{"formula": "Mo(C6H6)2 adsorbed on Ru(0001), with a full layer of H in fcc hollows", "case": "coverage 0.99 per nm², intact", "xc": "r2SCAN+rVV10", "shortest adsorbate-surface H(ads)···Ru(surf) contact (non-bonded) [Å]": 2.94}